Simulation summary

Compound  System  Method  Remark  Bond dissociation energy (BDE) at 0 K [eV]
gas-phase dissociation WF6(SMe2) → WF5(SMe2) + F  -  ωB97M-V//ωB97X-D3(BJ)  not checked against measurements  3.78
gas-phase dissociation HfCp2H2 → HfCpH2 + Cp  -  ωB97M-V//ωB97X-D3(BJ)  not checked against measurements  4.92
the gas-phase dissociation CoCl2(PMe3) → CoCl2 + PMe3  -  B2GP-PLYP-D3(BJ)//ωB97X-D3(BJ)  not checked against measurements  1.37
the gas-phase dissociation Mo(CO)5(PH3) → Mo(CO)4(PH3) + CO  -  B2GP-PLYP-D3(BJ)//ωB97X-D3(BJ)  not checked against measurements  1.78
the gas-phase dissociation InMeBr2 → InMeBr + Br  -  B2GP-PLYP-D3(BJ)//ωB97X-D3(BJ)  not checked against measurements  3.40
the gas-phase dissociation Sn(O2CH) → Sn + O2CH  -  CCSD(T)//ωB97X-D3(BJ)  not checked against measurements; an atom's spin-orbit lowering may be too small  4.21
the gas-phase dissociation TaF4Cl → TaF4 + Cl  -  B2GP-PLYP-D3(BJ)//ωB97X-D3(BJ)  not checked against measurements  4.31
gas-phase dissociation Al(OiPr)2 → Al(OiPr) + OiPr  -  B2GP-PLYP-D3(BJ)//ωB97X-D3(BJ)  not checked against measurements  2.86
splitting of a free CHFClBr molecule into neutral CFClBr and H fragments  -  PBE0-D3(BJ)//ωB97X-D3(BJ)  not checked against measurements  3.92
cleavage of the ZrF(OH)–OH bond in gas-phase ZrF(OH)$_2$  -  r²SCAN-D4//ωB97X-D3(BJ)  not checked against measurements; a ground state's spin is unsure  5.60
gas-phase dissociation guan → CH3CHNC(N(CH3)2)NCH(CH3)2 + CH3  parent molecule: the neutral radical of the N,N'-diisopropyl-2-dimethylamidoguanidinato ligand  ωB97M-V//ωB97X-D3(BJ)  not checked against measurements  0.91
the gas-phase dissociation InCl(NEtMe) → In(NEtMe) + Cl  -  B2GP-PLYP-D3(BJ)//ωB97X-D3(BJ)  not checked against measurements  2.35